Formula; Symmetry; System; Theory; Remark; Result
anatase TiO2; I41/amd; interstitial Cl; r2SCAN; -; "Bader charge of the Cl atom in charge state +3 0.84 e; Bader charge of the Cl atom in charge state +1 0.11 e; Bader charge of the Cl atom in charge state -1 -0.59 e"
Si(110), with one H on each top Si atom, after replacing 7.2 H per nm² by F; -; reaction H(surface) + HF(g) → F(surface) + H2(g), 1.25 nm² cell; RPBE//r2SCAN+rVV10; r2SCAN+rVV10 missed its lab check on metals; "cumulative average reaction energy up to this coverage, starting from zero -0.78 eV; average reaction energy from 4.8 per nm² to this coverage -0.71 eV"
iron–antimony neutral-atom pair in isolation; -; most stable electronic state found, E = 0 for the dissociated atoms; scalar-relativistic Hartree-Fock; not checked against measurements; interaction potential at an internuclear distance of 2.2 Å 1.545 eV
MoOCp adsorbed on Mo(111); -; -; optB88-vdW//rev-vdW-DF2; the same calculation in rev-vdW-DF2 missed its lab check; reaction energy to form it from solid molybdenum and gaseous CH₄, H₂O and H₂ 2.28 eV
[Sn(C₃H₂O₄)(OH)₄]²⁻(aq); -; "octahedral, singlet, ligand bound by 2 carboxyl O; ligand, in any protonation state: malonate"; B3LYP-D4/C-PCM with no outer waters; -; highest normal-mode frequency (harmonic) 3798 cm⁻¹
elementary step Ru(acac)2* + O* → Ru(CH₃C(O)CHC(CH₂)O)(acac)* + OH* over Ru(101̄1); -; acac: acetylacetonate; rev-vdW-DF2; this method missed its lab check; E_a relative to separately adsorbed reactants 1.12 eV
Si2N2O; Cmc21; Ge on Si's site, charge -1, spin 1/2, about C1 symmetry, nucleus: N with 2 Si at 1.69 to 1.70 Å and 1 Ge at 1.89 Å, 1.89 Å from the atom with the most spin; r2SCAN on HSE06 geometries; "this charge is never the stable one; in a test radical the isotropic part was over 25% off the all-electron value"; "isotropic ¹⁴N hfcc 26.5 MHz; nitrogen-14 anisotropic hyperfine parameter (A∥ − a)/2 2.10 MHz"
amorphous Ga-Zn-O with Ga:Zn = 5:1; -; "Ga atom (bonded to 4 O; 3.61 Å from the defect) at an O vacancy holding one H (charge -1; as H on metal; the missing O was bonded to 2 Ga and 2 Zn; nearest metals Ga at 1.4 Å, Ga at 1.7 Å, Ga at 2.1 Å, Ga at 3.0 Å and Ga at 3.6 Å)"; r2SCAN; "such values missed their lab check; a learned potential made the glass; metals trap two of the electrons, and in HSE06 such forms are almost never as stable as charge +1; the sign means little, as η is near 1"; "gallium-71 quadrupolar coupling C_Q 7.2 MHz; electric-field-gradient (EFG) asymmetry η 0.99"
clean W(110); -; "reaction Mo(MeCp)(CO)2(NO) → O* + C8H7MoNO2* (Mo(MeCp)(CO)2(NO) = dicarbonyl(methylcyclopentadienyl)(nitrosyl)molybdenum) at a full inhibitor layer of acetylacetone (enol) (bound by Hacac → C5H7O2* + ½ H2; 2.7 per nm²), in-plane cell area 1.48 nm², pressure of the gas 10 Pa"; transition-state theory on rev-vdW-DF2//r2SCAN+rVV10; "not checked against measurements; from a constrained structure, not a true saddle; the top may be a constrained point on the way into the layer; with estimated vibrations"; "Arrhenius activation energy of the surface reaction starting from the adsorbed state at 250 °C 0.89 eV; log10(k/s⁻¹) from the adsorbed state at 250 °C 0.7; log10 of the reaction probability at 250 °C -13.5"
aqueous conversion of [VF(H2O)5]²⁺ (octahedral, triplet) to [VF(H2O)6]²⁺ (capped trigonal prismatic, triplet); -; atom balance closed with H2O(liq); ωB97M-V/SMD//B3LYP-D4 with no outer waters; not checked against measurements; standard Gibbs energy change (ΔG°, 25 °C) 33.5 kJ mol⁻¹
O atom loss from gas-phase Mo(O)HCl⁻ to give MoHCl⁻; -; -; ωB97M-V//ωB97X-D3(BJ); not checked against measurements; dissociation energy (T = 0 K) 6.57 eV
oxygen vacancy in amorphous In–Ga–Zn–O (In:Ga:Zn = 1:1:2); -; structure 3, 162 atoms per cell, E_F = E_C, μ = ½E(O₂); r2SCAN; "a learned potential made the glass; not checked against measurements"; sum of the lowest formation energy and the long-range migration barrier, charge +2 3.32 eV
reaction [Zn(H₂O)₆]²⁺ + C₂H₃N ⇌ [Zn(C₂H₃N)(H₂O)₅]²⁺ + H₂O in aqueous solution; -; ligand, in any protonation state: acetonitrile; DLPNO-CCSD(T)/CBS//B3LYP-D4 plus ωB97M-V/SMD solvation with no outer waters; "the same calculation in ωB97M-V/SMD missed its lab check; the method's mean absolute error on like measurements is 9.5 log units"; log K for binding at 25 °C -1.0
hydrogen-passivated (2×1) reconstruction of the silicon (001) surface, outside the reaction site; -; "reaction GeH4(g) → GeH3* + H* (dissociative adsorption; GeH3 goes to the Ge atom and H to the Si atom) at the two atoms of one dimer (bare Si and bare Ge), 2.36 nm² surface cell"; transition-state theory on ωB97M-V//r2SCAN+rVV10 with a CCSD(T) cluster correction; r2SCAN+rVV10 missed its lab check on barriers; log₁₀ of the first-order rate constant for reaction from the adsorbed state, in s⁻¹, at 800 °C 10.0
α-quartz SiO₂; -; nearest-neighbor Oᵢ–Sn_{Si} pair, charge +1, spin 1/2, about C1 symmetry, nucleus: Sn with 5 O at 1.88 to 2.24 Å, part of the defect, 2.2 Å from the atom with the most spin; r2SCAN on HSE06 geometries; -; net spin within the atom's Voronoi cell -0.003 electrons
substrate-free HfO₂ film 6 cation layers thick, cut parallel to the (101) plane of the tetragonal P42/nmc crystal; -; indexed on a 3.6 × 3.6 × 5.2 Å cell, 1×2 cell, bare, doped with 2 La for Hf and 1 O vacancy per 89 Å² cell, dopants in the middle layers; one-shot HSE06 on r2SCAN+rVV10 orbitals and geometries; "not checked against measurements; the doped film is only metastable; the k-mesh can miss a band edge"; "ionisation energy on the higher-vacuum-level side 7.88 eV; ionization energy of the surface with the lower vacuum level 7.77 eV; electron affinity (EA) at the higher-vacuum-level face 2.13 eV; electron affinity (EA) on the lower-vacuum-level side 2.02 eV; calculated bandgap energy (counting any surface states) 5.75 eV"